hydroxylated (101) face of α-cristobalite SiO2 with 4.9 OH nm⁻² present as single silanols, band of the Si-O stretch of OH bonded to In and Si (mixed with the motion of the slab's own bonds; one mode per cell) at the reacting site before the step In-O-H* + HfCl4 → In-O-HfCl3* + HCl (earlier: InMe3 binds at O-H and loses Me as CH4, then H2O replaces the grafted group's Me with OH, releasing CH4 (twice)), 1.6 nm² cell | r2SCAN+rVV10 (remark: not checked against measurements) | infrared intensity (per cell, field normal to the surface) 8.1 km/mol
zincblende gallium arsenide in F-43m, complex formed by a sulfur dopant on an arsenic site and a nitrogen dopant on an arsenic site (SAs–NAs), charge +1, Cs symmetry, atom: the defect's N, with 4 Ga as neighbours | r2SCAN (remark: the cell may be too small) | single-atom (Einstein) wavenumber (stiffest axis, with all other atoms held) 461 cm-1 | single-atom (Einstein) wavenumber (middle axis, with all other atoms held) 437 cm-1 | single-atom (Einstein) wavenumber (softest axis, with all other atoms held) 416 cm-1
SiF3–OSi(OH)3 + H3O⁺(aq) (Si–O acid hydrolysis, SiO2 cluster model), 1 further explicit water, etchant at 1 mol/L, associative path | ωB97M-V/C-PCM//B3LYP-D4 (remark: this method missed its lab check; the change with temperature is unreliable; a lower path may exist; with so few waters the barrier may be far off) | log10 of the Eyring rate per bond in s⁻¹ (80 °C, 1 mol/L of etchant) -5.4 | log10 of the Eyring rate per bond in s⁻¹ (160 °C, 1 mol/L of etchant) -3.6
an extra Fe atom in hydrogenated amorphous silicon carbonitride (SiCN:H) with 39% H, charge 0, mean over cells' lowest sites | HSE06 on r2SCAN geometries (remark: not checked against measurements; the glass is a bond-switching model) | solution energy (against a free Fe atom) -2.00 eV
strontium oxide in Fm-3m, (210) cleavage, cut between atomic planes 1.15 Å apart, with Sr and O outermost on both sides | r2SCAN (remark: on a k-mesh that may miss the band edges) | theoretical band gap (at a rigid opening of 1.4 Å) 3.11 eV | theoretical band gap (at a rigid opening of 1.9 Å) 2.72 eV | theoretical band gap (at a rigid opening of 2.6 Å) 2.38 eV | theoretical band gap (at a rigid opening of 3.6 Å) 2.20 eV
amorphous In-Zn mixed oxide with a molar In-to-Zn ratio of 5:1, In atom (bonded to 5 O at 2.09 to 2.16 Å) (the higher in coupling of 2 such), defect-free, quenched sample 4 | r2SCAN (remark: such values missed their lab check, which had only other elements; a learned potential made the glass) | quadrupole coupling C_Q of ¹¹⁵In 218 MHz | field-gradient asymmetry η 0.70
the reaction SiH3CH3* → SiH2CH3* + H* on Ni/Si-terminated NiSi(010) (axes b < a < c) | harmonic transition-state theory on r2SCAN+rVV10//rev-vdW-DF2 (remark: the same calculation in rev-vdW-DF2 missed its lab check on barriers; a bond is so stretched that an adsorbate may be little more than its pieces; the barrier may be too low, as DFT didn't follow the whole path) | log10 of the backward rate constant in s⁻¹ (300 °C, per site at unit coverages) 3.3
the reaction CH3C(CH3)NH* → CH3C(CH3)N* + H* on Al-terminated NiAl(100) | optB88-vdW//rev-vdW-DF2 (remark: not checked against measurements) | reaction energy (each species adsorbed separately) -0.20 eV
hydroxylated (001) face of monoclinic-phase HfO2 bearing 7.6 bridging OH groups per square nanometer, C atom (in C2H5Zn; bonded to 2 H, C and Zn) of the adsorbed product of the step O-H* + ZnEt2 → O-ZnEt* + C2H6, coverage 0.95 per nm² | HSE06 ΔSCF on r2SCAN+rVV10 geometries (remark: its lab check passed, but had no case like this; the product may have lower forms) | core-level C 1s binding energy (from the vacuum level of the adsorbate-free surface, calibrated to one measured line) 288.43 eV
freestanding (110)-oriented rutile TiO2 (P42/mnm) film 6 cation layers thick, 2×1 cell, bare, doped with 1 Si for Ti per 38 Å² cell, dopants in the second cation layer | r2SCAN+rVV10 (remark: not checked against measurements) | mean change on doping in the bond vectors of cation layer 1 (counted from the face near the dopants) 0.04 Å | mean change on doping in the bond vectors of cation layer 2 (counted from the face near the dopants) 0.11 Å | mean change on doping in the bond vectors of cation layer 3 (counted from the face near the dopants) 0.05 Å | mean change on doping in the bond vectors of cation layer 4 (counted from the face near the dopants) 0.01 Å | mean change on doping in the bond vectors of cation layer 5 (counted from the face near the dopants) 0.01 Å | mean change on doping in the bond vectors of cation layer 6 (counted from the face near the dopants) 0.00 Å
amorphous In-Ga oxide (In:Ga = 3:1), O atom (bonded to 4 In; 3.46 Å from the defect) at interstitial H (charge +1; as a hydroxyl; nearest metals Ga at 2.2 Å, In at 2.6 Å, In at 3.0 Å, Ga at 3.1 Å and In at 3.2 Å) | LAK on r2SCAN geometries (remark: such values missed their lab check; a learned potential made the glass) | quadrupole coupling C_Q of ¹⁷O -1.68 MHz
hexagonal lanthanum oxide, nitrogen dopant on an oxygen site (NO), net spin 0 μB at charge +1 and 1 μB at charge 0, in a metastable form at charge +1 | HSE06 (remark: one charge is never the lowest (negative U); a lower electronic state was found; the host also self-traps holes; such energies were too low in their lab check) | vertical photoionization energy (hole release from charge +1) 0.87 eV
zincblende cadmium telluride, molybdenum dopant on a cadmium site (MoCd) | DD-RSH-CAM | highest stable charge 2 e | lowest stable charge -1 e
platinum cobaltate delafossite, (0001) top surface, current along [11-20], single crystal with fully diffuse surfaces | r2SCAN + a Boltzmann size-effect model (remark: not checked against measurements; its bulk resistivity comes from a calculation that missed its lab check) | thin-film resistivity at 295 K (5 nm thick) 2.81 μΩ cm | thin-film resistivity at 295 K (10 nm thick) 2.56 μΩ cm | thin-film resistivity at 295 K (20 nm thick) 2.45 μΩ cm
the aqueous cleavage of the Si-O bond of Si(OH)3-OPO(OH)2 (a cluster model of phosphosilicate glass) by HF with HCl, 3 further explicit waters, etchant at 1 mol/L, its parts already together, associative path | ωB97M-V/C-PCM//B3LYP-D4 (remark: this method missed its lab check) | Gibbs energy barrier at 25 °C (largest rise from the reactants or any minimum reached first) 50.1 kJ/mol | log10 of the Eyring rate per bond in s⁻¹ (25 °C, 1 mol/L of preassociated etchant) 4.0
ordered Mg0.75Cd0.25Te in P-43m, molybdenum dopant on a cadmium site (MoCd), an ordered alloy, with the pure elements as reservoirs | rev-vdW-DF2 with HSE06 band edges (remark: not checked against measurements) | formation energy with Fermi level in mid gap 3.70 eV | most stable charge with Fermi level in mid gap 1 e
gas-phase ion-pair formation e⁻ + CoCp(C2Me2) → CoCp⁻ + MeC≡CMe⁺ + e⁻, C2Me2: 2-butyne | ωB97M-V//ωB97X-D3(BJ) (remark: not checked against measurements; a ground state's spin is unsure; a structure keeps a stray imaginary mode) | thermochemical threshold energy at 0 K 10.47 eV
HfO2:(Al,Ta) in the polar Pca2₁ phase, on 6.25% and 6.25% of cation sites respectively, clamped to the polar phase's (001) plane at +2% biaxial strain, in its own lowest orientation, one quasi-random Hf28Al2Ta2O64 cell | r2SCAN (remark: not checked against measurements) | shortest edge of the pseudocubic cell 4.954 Å | middle edge of the pseudocubic cell 5.091 Å | longest edge of the pseudocubic cell 5.362 Å
a-In–Ga–Zn–O with cation ratio In:Ga:Zn = 4:1:1, O atom (bonded to 3 In and 1 Zn; 3.57 Å from the defect) at an O vacancy holding one H (charge +1; as H on metal; the missing O was bonded to 2 In and 1 Ga; nearest metals Ga at 1.7 Å, In at 2.4 Å, In at 2.6 Å, In at 3.3 Å and In at 3.6 Å) | r2SCAN (remark: not checked against measurements; a learned potential made the glass; without the cell's charged background, about 0.2 eV higher per unit of positive charge; with the core hole its sign may differ) | initial-state O 1s binding-energy shift (relative to its element's mean in the defect-free film) 0.11 eV | initial-state O 1s binding-energy shift (relative to the same atom without the defect) -0.04 eV
one Ga atom on substrate-free monolayer 1H-TaS2 with an isolated O_S point defect in the top S sublayer, where it lands from above, in a periodic sheet of 48 atoms | rev-vdW-DF2 | work function (on the atom's side) 5.68 eV
H-saturated Si(001)-(2×1) with in-plane strain ε_xx = ε_yy = −3.0%, neutral Al atom on Si's site, 2.22 nm² cell | HSE06-D3(BJ)//r2SCAN+rVV10 (remark: its electronic state is in doubt; its k-points omit Γ, so the gap may be too wide) | theoretical gap of the thin slab with its surface states (with Al in the top atomic layer) 0.46 eV | highest occupied level of the slab (with Al in the top atomic layer, relative to vacuum) -5.24 eV | lowest unoccupied level of the slab (with Al in the top atomic layer, relative to vacuum) -4.79 eV | theoretical gap of the thin slab with its surface states (with Al in the third atomic layer (between the dimer rows)) 0.32 eV | highest occupied level of the slab (with Al in the third atomic layer (between the dimer rows), relative to vacuum) -5.17 eV | lowest unoccupied level of the slab (with Al in the third atomic layer (between the dimer rows), relative to vacuum) -4.86 eV
(CH3)2NNH2* → N(CH3)2* + NH2* on NH/Mo(110) (NH precoverage = 10.7 nm⁻²), 1.12 nm² cell | r2SCAN+rVV10//rev-vdW-DF2 (remark: the same calculation in rev-vdW-DF2 missed its lab check on clean surfaces' barriers; it binds differently on the clean surface; further bonds break past the saddle) | energy of the transition state less that on the clean surface, both relative to the gas 1.59 eV
intermediate complex in the gas-phase protolytic reaction between IrCl3 and N2H4 forming Ir(NH2NH)Cl2 and HCl, triplet, whose only reacting bonds are the old H-N and the new Ir-N | ωB97X-D3(BJ) | Ir-Cl distance (bond that the reaction breaks) 3.97 Å | Ir-Cl Mayer bond order (bond that the reaction breaks) 0.05 | H-N distance (bond that the reaction breaks) 1.08 Å | H-N Mayer bond order (bond that the reaction breaks) 0.77 | Ir-N distance (bond that the reaction forms) 2.04 Å | Ir-N Mayer bond order (bond that the reaction forms) 1.24
β-Si3N4(0001) (NH2: 6.0 nm⁻², NH: 6.0 nm⁻²), band of the antisymmetric deformation of CH3 bonded to C (mixed with the scissor of CH2 bonded to C and N; 2 modes per cell) at the reacting site after the step N-Hf(NH2)(NEtMe)2* + NH3 → N-Hf(NH2)2(NEtMe)* + HNEtMe (earlier: Hf(NEtMe)4 binds at N-H and loses NEtMe as HNEtMe, then NH3 replaces the grafted group's NEtMe with NH2, releasing HNEtMe), 1.5 nm² cell | r2SCAN+rVV10 (remark: not checked against measurements; the product may have lower forms) | infrared intensity (per cell, field normal to the surface) 4.4 km/mol